With WC, we obtain for tetragonal Sn₅Si₃ (P4̄m2) an elastic stiffness coefficient c33 of 76.16 GPa, an elastic stiffness coefficient c44 of 33.30 GPa, a ν (Hill average) of 0.298, a calculated Vickers hardness (empirical relation) of 3.794 GPa, a speed of sound (longitudinal, polycrystalline) of 4.245 km s⁻¹ and a transverse sound velocity vt of the polycrystalline aggregate of 2.278 km s⁻¹.
With GGA-PBEsol, we obtain for rhombohedral Sc₄AuAg₂In (R3̄m) an elastic stiffness coefficient c33 of 172.2 GPa, an elastic stiffness coefficient c44 of 29.02 GPa, a ν (Hill average) of 0.341, a speed of sound (longitudinal, polycrystalline) of 4.315 km s⁻¹, a transverse sound velocity vt of the polycrystalline aggregate of 2.118 km s⁻¹ and a θD^el of 261.8 K.
With GGA-PBEsol, we obtain for trigonal W₂RuPt₂Si₄ (P3m1) an elastic stiffness coefficient c33 of 293.5 GPa, an elastic stiffness coefficient c44 of 46.75 GPa, a ν (Hill average) of 0.384, a speed of sound (longitudinal, polycrystalline) of 4.954 km s⁻¹, a transverse sound velocity vt of the polycrystalline aggregate of 2.152 km s⁻¹ and a θD^el of 285.6 K.
Calculations on tetragonal TiGeO₄ (I4̄) with HSE06 hybrid DFT yield an elastic stiffness coefficient c33 of 47.00 GPa, an elastic stiffness coefficient c44 of 8.63 GPa, a ν (Hill average) of 0.117, a speed of sound (longitudinal, polycrystalline) of 3.655 km s⁻¹ and a θD^el of 282.6 K.
Calculations on ScPt6Ag (P4/mmm) with GGA-PBEsol yield an elastic stiffness coefficient c33 of 322.8 GPa, an elastic stiffness coefficient c44 of 107.1 GPa, a ν (Hill average) of 0.330, a speed of sound (longitudinal, polycrystalline) of 4.428 km s⁻¹, a transverse sound velocity vt of the polycrystalline aggregate of 2.231 km s⁻¹ and a θD^el of 299.4 K.
With r2SCAN meta-GGA, we obtain for rhombohedral LuNi₂TaO₆ (R3) an elastic stiffness coefficient c33 of 252.8 GPa, an elastic stiffness coefficient c44 of 83.68 GPa, a maximum local spin moment of 1.627 μ_B, a ν (Hill average) of 0.317, a speed of sound (longitudinal, polycrystalline) of 5.756 km s⁻¹ and a transverse sound velocity vt of the polycrystalline aggregate of 2.980 km s⁻¹.
Calculations on rhombohedral Cu₂AlInO₄ (R3̄m) (on the lattice of Cu2InGaO4) with HSE06 hybrid DFT yield an elastic stiffness coefficient c33 of 395.5 GPa, an elastic stiffness coefficient c44 of 28.82 GPa, a ν (Hill average) of 0.337, a speed of sound (longitudinal, polycrystalline) of 5.893 km s⁻¹, a transverse sound velocity vt of the polycrystalline aggregate of 2.922 km s⁻¹ and a θD^el of 422.4 K.
Calculations on trigonal LaLuCu₂O₄ (P3̄m1) with r2SCAN meta-GGA yield an elastic stiffness coefficient c33 of 259.0 GPa, an elastic stiffness coefficient c44 of 11.71 GPa, a ν (Hill average) of 0.386, a speed of sound (longitudinal, polycrystalline) of 4.990 km s⁻¹, a transverse sound velocity vt of the polycrystalline aggregate of 2.150 km s⁻¹ and a θD^el of 284.8 K.
Calculations on tetragonal MgCdSe₂ (P4̄m2) with AM05 yield an elastic stiffness coefficient c33 of 57.58 GPa, an elastic stiffness coefficient c44 of 22.52 GPa, a ν (Hill average) of 0.350, a speed of sound (longitudinal, polycrystalline) of 3.916 km s⁻¹, a transverse sound velocity vt of the polycrystalline aggregate of 1.882 km s⁻¹ and a θD^el of 208.8 K.
With HSE06 hybrid DFT, we obtain for tetragonal LiAgSc₂Se₄ (I4̄) an elastic stiffness coefficient c33 of 48.86 GPa, an elastic stiffness coefficient c44 of 13.43 GPa, a ν (Hill average) of 0.384, a speed of sound (longitudinal, polycrystalline) of 3.578 km s⁻¹, a transverse sound velocity vt of the polycrystalline aggregate of 1.554 km s⁻¹ and a θD^el of 173.8 K.
With DFT-LDA, we obtain for CaH2S2 (P-3m1) an elastic stiffness coefficient c33 of 36.69 GPa, an elastic stiffness coefficient c44 of 12.53 GPa and a ν (Hill average) of 0.317.
With GGA-PBEsol, we obtain for rhombohedral CoNi₃GeSi₃ (R3) an elastic stiffness coefficient c33 of 299.1 GPa, an elastic stiffness coefficient c44 of 66.67 GPa, a ν (Hill average) of 0.344, a speed of sound (longitudinal, polycrystalline) of 6.372 km s⁻¹, a transverse sound velocity vt of the polycrystalline aggregate of 3.107 km s⁻¹ and a θD^el of 463.3 K.
Calculations on trigonal RhSeBr (P3m1) (on the lattice of RhTeBr) with r2SCAN+rVV10 yield an elastic stiffness coefficient c33 of 3.95 GPa, an elastic stiffness coefficient c44 of 5.09 GPa and a ν (Hill average) of 0.137.
With r2SCAN meta-GGA, we obtain for rhombohedral Rh₃Cu₂ (R3̄m) an elastic stiffness coefficient c33 of 377.4 GPa, an elastic stiffness coefficient c44 of 89.70 GPa, a ν (Hill average) of 0.297, a speed of sound (longitudinal, polycrystalline) of 5.734 km s⁻¹, a transverse sound velocity vt of the polycrystalline aggregate of 3.083 km s⁻¹ and a θD^el of 436.0 K.
Calculations on tetragonal Sr₃Ga (P4/mmm) with DFT-LDA yield an elastic stiffness coefficient c33 of 27.78 GPa, an elastic stiffness coefficient c44 of 16.58 GPa, a ν (Hill average) of 0.279, a speed of sound (longitudinal, polycrystalline) of 3.298 km s⁻¹, a transverse sound velocity vt of the polycrystalline aggregate of 1.825 km s⁻¹ and a θD^el of 182.3 K.
With AM05, we obtain for tetragonal CuInBr₄ (I4̄) an elastic stiffness coefficient c33 of 14.32 GPa, an elastic stiffness coefficient c44 of 6.79 GPa, a ν (Hill average) of 0.191, a speed of sound (longitudinal, polycrystalline) of 1.635 km s⁻¹, a transverse sound velocity vt of the polycrystalline aggregate of 1.010 km s⁻¹ and a θD^el of 103.0 K.
Calculations on tetragonal LaSb₂O₄Cl (P4/mmm) with GGA-PBEsol yield an elastic stiffness coefficient c33 of 100.7 GPa, an elastic stiffness coefficient c44 of 13.72 GPa, a ν (Hill average) of 0.314, a speed of sound (longitudinal, polycrystalline) of 4.475 km s⁻¹, a transverse sound velocity vt of the polycrystalline aggregate of 2.332 km s⁻¹ and a θD^el of 307.0 K.
Calculations on rhombohedral Li₂GeF₆ (R3) with GGA-PBEsol yield an elastic stiffness coefficient c33 of 61.88 GPa, an elastic stiffness coefficient c44 of 14.79 GPa, a ν (Hill average) of 0.266, a speed of sound (longitudinal, polycrystalline) of 4.495 km s⁻¹, a transverse sound velocity vt of the polycrystalline aggregate of 2.536 km s⁻¹ and a θD^el of 379.4 K.
Calculations on tetragonal Ti₅Li₃ (P4/mmm) with GGA-PBEsol yield an elastic stiffness coefficient c33 of 69.62 GPa, an elastic stiffness coefficient c44 of 17.78 GPa, a ν (Hill average) of 0.376, a speed of sound (longitudinal, polycrystalline) of 4.478 km s⁻¹, a transverse sound velocity vt of the polycrystalline aggregate of 1.998 km s⁻¹ and a θD^el of 258.9 K.
With GGA-PBEsol, we obtain for tetragonal Zr₃W₂ (I4/mmm) an elastic stiffness coefficient c33 of 173.9 GPa, an elastic stiffness coefficient c44 of 30.05 GPa, a ν (Hill average) of 0.375, a speed of sound (longitudinal, polycrystalline) of 4.057 km s⁻¹, a transverse sound velocity vt of the polycrystalline aggregate of 1.816 km s⁻¹ and a θD^el of 228.3 K.
Calculations on CsLaS2 (P63/mmc) with r2SCAN meta-GGA yield an elastic stiffness coefficient c33 of 66.51 GPa, an elastic stiffness coefficient c44 of 19.02 GPa, a ν (Hill average) of 0.270, a speed of sound (longitudinal, polycrystalline) of 3.977 km s⁻¹, a transverse sound velocity vt of the polycrystalline aggregate of 2.232 km s⁻¹ and a θD^el of 231.0 K.
With GGA-PBEsol, we obtain for tetragonal YAg₂Pb₂ (I4/mmm) an elastic stiffness coefficient c33 of 93.82 GPa, an elastic stiffness coefficient c44 of 10.45 GPa, a ν (Hill average) of 0.420, a speed of sound (longitudinal, polycrystalline) of 2.884 km s⁻¹, a transverse sound velocity vt of the polycrystalline aggregate of 1.072 km s⁻¹ and a θD^el of 124.9 K.
With GGA-PBEsol, we obtain for tetragonal SrCd₄Ge₃ (P4/mmm) an elastic stiffness coefficient c33 of 73.63 GPa, an elastic stiffness coefficient c44 of 27.58 GPa, a ν (Hill average) of 0.358, a speed of sound (longitudinal, polycrystalline) of 3.385 km s⁻¹, a transverse sound velocity vt of the polycrystalline aggregate of 1.592 km s⁻¹ and a θD^el of 187.4 K.
With GGA-PBEsol, we obtain for tetragonal MgPd₅Zn₂ (I4/mmm) an elastic stiffness coefficient c33 of 181.6 GPa, an elastic stiffness coefficient c44 of 96.21 GPa, a ν (Hill average) of 0.336, a speed of sound (longitudinal, polycrystalline) of 4.852 km s⁻¹, a transverse sound velocity vt of the polycrystalline aggregate of 2.411 km s⁻¹ and a θD^el of 331.7 K.